Q: What does r2SCAN+rVV10 on rev-vdW-DF2 geometries give for an ordered monolayer of the carboxylic acid C3H6O2 (R-COOH → RCOO* + ½ H2, R = ethyl) on bare Al(111) (4.15 molecules per nm², 2 per cell) (remark: this kind of calculation missed its lab check; such changes were mostly too negative; a thicker slab binds a little more weakly)?
A: The work function difference (coated minus uncoated) is -1.78 eV.

Task: estimate the DFT-HSE06 result for iron replacing zinc in cubic ZnSe (in its lowest form at each charge) (remark: not checked against measurements).
Answer: ΔE<sub>f</sub> (q = +1, E<sub>F</sub> = E<sub>VBM</sub>) at a hydrostatic volume change ΔV/V<sub>0</sub> = -1.5% 21 meV, ΔE<sub>f</sub> (q = +1, E<sub>F</sub> = E<sub>VBM</sub>) at a hydrostatic volume change ΔV/V<sub>0</sub> = +1.5% -21 meV, E<sub>form</sub>(ε<sub>biax</sub> = -2%) − E<sub>form</sub>(ε<sub>biax</sub> = 0), (001) plane, q = +1, E<sub>F</sub> = E<sub>V</sub> 78 meV, E<sub>form</sub>(ε<sub>biax</sub> = +2%) − E<sub>form</sub>(ε<sub>biax</sub> = 0), (001) plane, q = +1, E<sub>F</sub> = E<sub>V</sub> 70 meV, strain-induced shift in formation energy for charge state q = +1 with E<sub>F</sub> at the valence band maximum, uniaxial stress along [110], ε = -1% 50 meV and strain-induced shift in formation energy for charge state q = +1 with E<sub>F</sub> at the valence band maximum, uniaxial stress along [110], ε = +1% 19 meV

Task: estimate the r2SCAN+rVV10 result for the tetragonal (P42/nmc) phase of ZrO<sub>2</sub> with cation-site Y on 3.12% of cation sites and anion-site H on 1.56% of anion sites (stress-free, one quasi-random Zr31YO63H cell).
Answer: mean atomic charge of Y from Bader analysis 2.23 e, mean atomic charge of Zr from Bader analysis 2.69 e, mean atomic charge of O from Bader analysis -1.35 e and mean atomic charge of H from Bader analysis -0.65 e

Q: What does ωB97M-V//r2SCAN+rVV10 give for the reaction O-H* + SiH2(NEt2)2 → O-SiH2(NEt2)* + HNEt2 (first ligand exchange) on hydroxylated monoclinic ZrO2(-111), with 2.3 terminal OH, 2.3 bridging OH and 2.3 H2O per nm² (1.33 nm² cell) (remark: r2SCAN+rVV10 missed its lab check on barriers; a higher saddle may lie on the way; the saddle covers only part of the step)?
A: The E<sub>a</sub> (relative to an intermediate) is 0.27 eV, the ΔE<sub>TS</sub> with reactants at infinite separation as reference is -1.26 eV, the reverse barrier from the adsorbed products is 0.22 eV and the maximum uphill energy along the full pathway through desorption, from any state to any later one is 0.63 eV.

Q: What does HSE06 on r2SCAN geometries give for a Zn atom (bonded to 4 O; 3.83 Å from the defect) at interstitial H (charge +1; as a hydroxyl; nearest metals Ga at 2.5 Å, In at 2.6 Å, In at 2.6 Å, In at 2.9 Å and In at 3.1 Å) in amorphous In-Ga-Zn oxide (In:Ga:Zn = 5:1:3) (remark: such values missed their lab check; a learned potential made the glass)?
A: The ⁶⁷Zn NMR quadrupolar coupling parameter C_Q is 38.0 MHz.

Task: estimate the HSE06-D3(BJ)//r2SCAN+rVV10 result for the reaction AsH3(g) → AsH2* + H* (dissociative adsorption; AsH2 goes to the In atom and H to the P atom) at two top atoms that face each other across a trough (bare In and bare P) on clean (110) surface of InP (1.47 nm² cell) (remark: r2SCAN+rVV10 missed its lab check on barriers).
Answer: E<sub>act</sub> (adsorbed reactants → TS) 0.32 eV, saddle-point energy relative to the reactant asymptote -0.48 eV and backward energy barrier 0.42 eV

Q: What does LAK on r2SCAN geometries give for an O atom (bonded to 4 In; 2.80 Å from the defect) at an O vacancy with one H 2.7 Å away (charge -1; as H on metal; the missing O was bonded to 3 In and 1 Zn; the metals nearest to the vacant site are In at 1.5 Å, In at 2.1 Å, Zn at 2.2 Å, In at 2.4 Å and In at 3.7 Å) in a-InZnO (In:Zn = 2:1) (remark: such values missed their lab check; a learned potential made the glass; it may ionize in a larger cell; metals trap two of the electrons, and in HSE06 such forms are almost never as stable as charge +1)?
A: The oxygen-17 quadrupolar coupling C_Q is 2.61 MHz.

Q: What does r2SCAN on r2SCAN+rVV10 geometries give for a surface Hf atom (bonded to 6 O, and to O of the adsorbate; 0.8 Å below the adsorbate-free surface's top heavy atom) beside adsorbed atomic O on bare monoclinic HfO2(-111) (coverage 0.76 per nm²)?
A: The Q<sub>Bader</sub> of Hf (ground state) is 2.63 e and the Bader atomic charge q(Hf) in the core-hole final state, hole charge counted is 2.77 e.

Task: estimate the transition-state theory on HSE06-D3(BJ)//r2SCAN+rVV10 result for the reaction SbH* → Sb* + H* (decomposition of an adsorbed fragment; the group's H moves to a surface Ge atom that is two bonds from its site) bridging the two atoms of one dimer (Ge and Ge) on otherwise clean Si(001)-(2×1) surface whose top layer is Ge (2.36 nm² cell) (remark: r2SCAN+rVV10 missed its lab check on barriers; a spin crossing wasn't calculated; the path was followed in a higher electronic state).
Answer: log₁₀(k/s⁻¹) for barrier crossing at 400 °C 6.8, log₁₀(k/s⁻¹) for barrier crossing at 600 °C 8.2, log₁₀(k/s⁻¹) for barrier crossing at 800 °C 9.1 and log₁₀(k/s⁻¹) for barrier crossing at 1000 °C 9.7

Task: estimate the harmonic transition-state theory on r2SCAN+rVV10//rev-vdW-DF2 result for dissociation of adsorbed SiH<sub>4</sub> into adsorbed SiH<sub>3</sub> and adsorbed H on Ni-terminated δ-Ni<sub>2</sub>Si(100), axes ordered b < a < c, at a PF<sub>3</sub> precoverage of 2.9 nm⁻² (1.05 nm² cell) (remark: the same calculation in rev-vdW-DF2 missed its lab check on clean surfaces' barriers).
Answer: decadic logarithm of the forward rate coefficient in s⁻¹ at 200 °C 13.0, decadic logarithm of the forward rate coefficient in s⁻¹ at 300 °C 13.1, decadic logarithm of the forward rate coefficient in s⁻¹ at 400 °C 13.1 and log10(s<sub>r</sub>) at 300 °C, with s<sub>r</sub> the reactive sticking coefficient without blocking by the layer 0.0

Q: What does DFT-HSE06 give for a defect pair of a zinc substitutional and interstitial cobalt in c-Si (charge -1, spin 1, about C3v symmetry)?
A: The net spin magnetization summed over all Co sites is 1.79 electrons, the net spin magnetization summed over all Si sites is 0.17 electrons and the net spin magnetization summed over all Zn sites is 0.04 electrons.

Q: What does PBEsol ΔSCF on r2SCAN geometries give for a defect pair of molybdenum replacing tungsten and interstitial hydrogen in 2H-WS<sub>2</sub> (P6<sub>3</sub>/mmc, no. 194) (2H polytype, at the measured lattice, charge -1, atom: S with 2 W at 2.39 to 2.41 Å and 1 Mo at 2.41 Å, 2.4 Å from the defect) (remark: such values missed their lab check, which had only other elements)?
A: The change in sulfur 2p binding energy from its perfect-crystal value is -0.57 eV.

Task: estimate the G0W0@ωB97X-D3(BJ)//ωB97X-D3(BJ) result for gaseous Ti(NH2)3 (name: triamidotitanium) (remark: not checked against measurements).
Answer: vertical ionization energy from occupied level 7 (counted from the HOMO, degenerate levels as one) 25.5 eV

Task: estimate the harmonic transition-state theory on r2SCAN+rVV10//rev-vdW-DF2 result for the reaction CpH* → (Cp)* + H* on Al-terminated D023-ZrAl3(110) (remark: the same calculation in rev-vdW-DF2 missed its lab check on barriers).
Answer: decadic logarithm of the forward rate coefficient in s⁻¹ at 200 °C 5.2, decadic logarithm of the forward rate coefficient in s⁻¹ at 300 °C 6.6, decadic logarithm of the forward rate coefficient in s⁻¹ at 400 °C 7.6, log₁₀(k_−1/s⁻¹), reverse step, per site with θ = 1 for each reacting adsorbate, T = 300 °C 2.3 and log10 of the probability of reaction per surface impingement from the gas at 300 °C -0.7

Q: What does r2SCAN+rVV10 give for a shorted capacitor of polar (Pca21) Hf0.5Zr0.5O2 (111) between Ir(111) electrodes (6 cation planes thick, ordered alloy, fcc Ir strained to fit the film, abrupt single-domain model, polarization counted from cubic fluorite, with 1/2 O removed for each outermost cation at its top interface, polarized away from the top interface, at the interface that the polarization points toward) (remark: not checked against measurements)?
A: The Hf(film)–Ir(electrode) contacts per unit interface area is 13.3 per nm², the minimum d(Hf–Ir) across the interface (film Hf, electrode Ir) is 2.93 Å and the mean interfacial bond length between film Hf and electrode Ir is 3.26 Å.

Q: What does HSE06 ΔSCF on r2SCAN geometries give for a defect pair of magnesium replacing aluminum and a missing oxygen atom in rhombohedral LaAlO<sub>3</sub> (R-3c, no. 167) (charge -1, atom: Al with 5 O at 1.91 Å, 1.9 Å from the defect) (remark: such values missed their lab check, which had only other elements)?
A: The change in aluminum 2p binding energy from its perfect-crystal value is -0.66 eV.